With ωB97M-V//ωB97X-D3(BJ), we obtain for the gas-phase reaction MoOCl4 + HOSiH2OSiH2OH → MoO(OSiH2OSiH2OH)Cl3 + HCl (second reactant: a molecular model of a pair of neighbouring silanols; surface modeled: silica) (remark: not checked against measurements; a proton relay through the neighboring OH wasn't searched, and can be far lower) a ΔH‡(298 K) relative to separated reactants on the singlet surface of -1.3 kJ/mol. Calculations on the etch step (*O)3Si(OH) + HF(g) → (*O)3SiF + H2O(g) (HF replacing OH, with a neighbouring group of the surface as the proton's relay) on α-quartz SiO2(10-10) with 7.6 vicinal silanols per nm² (1.31 nm² cell) with r²SCAN+rVV10 yield a HOMO level of the slab before the etch step (E$_{vac}$ = 0) of -8.50 eV, a LUMO level of the slab before the etch step (E$_{vac}$ = 0) of -2.06 eV, an E$_{HOMO}$ − E$_{vac}$ of the slab (after the step, any gaseous product desorbed) of -8.18 eV and a lowest unoccupied energy level of the slab relative to vacuum after the reaction step and removal of any gaseous product of -1.96 eV. Calculations on the reaction N2H4* → 2 NH2* on Mo(110) precovered with 1.7 PhEt per nm² (1.75 nm² cell, PhEt: ethylbenzene) with RPBE//rev-vdW-DF2 (remark: the search may have missed a lower arrangement of the layer; the clean surface's cell may differ in width) yield an E$_{TS}$(covered) − E$_{TS}$(clean), both relative to the gas phase of 0.62 eV. With r²SCAN+rVV10, we obtain for vacancy-compensated Sb-doped Pca2₁ HfO$_{2}$, Sb on 18.8% of cation sites and vacancies on 4.69% of O sites (stress-free, one quasi-random Hf26Sb6O61 cell) a Z*(Sb), mean of 4.28 e, a Z*(Hf), mean of 5.25 e and a Z*(O), mean of -2.66 e. With r²SCAN, we obtain for substitutional Co on the Ta site at a stacking fault on the (0001) plane in tantalum disilicide (P6$_{2}$22) (with a shift of 1/6[2-1-10]) a magnetic moment of Co at the site nearest the fault plane of 1.30 μ_B and a local magnetic moment on Co in the bulk-like region away from the fault of 1.09 μ_B. With transition-state theory with Eckart tunneling on PBE0-D3(BJ)//ωB97X-D3(BJ), we obtain for the gas-phase silylation Ir(EtCp)(cod) + SiH4 → Ir(SiH3)(cod) + EtCpH (EtCpH: 1-ethylcyclopentadiene, cod: 1,5-cyclooctadiene) (remark: not checked against measurements) a log₁₀ of the second-order rate constant (cm³ molecule⁻¹ s⁻¹) in the infinite-pressure limit at 100 °C of -33.5, a log₁₀ of the second-order rate constant (cm³ molecule⁻¹ s⁻¹) in the infinite-pressure limit at 200 °C of -27.6, a log₁₀ of the second-order rate constant (cm³ molecule⁻¹ s⁻¹) in the infinite-pressure limit at 300 °C of -24.1 and a log₁₀ of the second-order rate constant (cm³ molecule⁻¹ s⁻¹) in the infinite-pressure limit at 400 °C of -22.3. Calculations on an isolated neutral Na–Fe atom pair (lowest electronic state found, positive if the Fe end is positive) with scalar-relativistic r²SCAN yield a dipole moment at a separation of 1.6 Å of -3.04 D, a dipole moment at a separation of 1.8 Å of -3.10 D, a dipole moment at a separation of 2 Å of -3.29 D, a dipole moment at a separation of 2.2 Å of -3.55 D and a dipole moment at a separation of 2.4 Å of -3.86 D. Calculations on the reaction [CO2]H* + RuO4 → [CO2]ORuO2(OH)* at a full inhibitor layer of HCOOH (bound by HCOOH → CHO2* + ½ H2; 7.6 per nm²) on bare Ru(0001) slab (1.57 nm² cell, gas at 10 Pa) with transition-state theory on r²SCAN+rVV10 (remark: not checked against measurements; with estimated vibrations) yield an E$_{a}$(from adsorbed state, 250 °C) in the Arrhenius rate law of 1.06 eV, a log10 of the pre-exponential factor for the reaction from the adsorbed state in s⁻¹ at 250 °C of 13.2, a log10 of the rate constant from the adsorbed state in s⁻¹ at 250 °C of 3.0, a common logarithm of the rate coefficient for the reverse process (per second) at 250 °C of -3.5 and a log10 of the reactive sticking probability at 250 °C of -0.1. With ωB97M-V//ωB97X-D3(BJ), we obtain for the gas-phase dissociation Nb(NtBu)F2⁻ → NbF2⁻ + NtBu (remark: not checked against measurements) a fragmentation energy at 0 K of 5.26 eV. Calculations on vacancy-compensated Mg-doped Pca2₁ Hf$_{0.5}$Zr$_{0.5}$O$_{2}$, Mg on 3.12% of cation sites and vacancies on 1.56% of O sites ((001) film at 0% biaxial strain, one quasi-random Zr16Hf15MgO63 cell, uniform polarization reversal through the tetragonal structure) with LDA (remark: the same calculation in r2SCAN+rVV10 missed its lab check; real films switch at far lower fields) yield an E$_{c}$ (intrinsic, max. path slope, forward) of 10.8 MV/cm and an intrinsic E$_{c}$ from the steepest slope of the path (backward) of 9.8 MV/cm. Calculations on the gas-phase reaction Zn(NEtMe)2 + H2O → Zn(NEtMe)(OH) + HNEtMe with CCSD(T)//PBE0-D3(BJ) (remark: not checked against measurements; the saddle lies below the separated products; the reactants first form a complex; the barrier from the reactants' complex may be much higher) yield a Δ‡H (one step, 298 K, from separated reactants) of -30.4 kJ/mol. Calculations on the reaction Si-O + H2O → Si-OH + H-O of one molecule with one Si-O bond in hydrogen-free a-SiOC containing 9 at.% carbon (Si$_{42}$C$_{10}$O$_{64}$ cell) (at one 1.67 Å bond picked for a low transition state, with the attacked Si bonded to 4 O, and the leaving O to 2 Si at an angle of 133° to the bond) with PBE0-D3(BJ) on r²SCAN+rVV10 geometries (remark: barely checked against measurements; the glass is a bond-switching model; probably about 0.2 eV too low, to judge by coupled cluster on molecules) yield a barrier height ΔE‡ relative to the infinitely separated molecule and glass of -0.12 eV.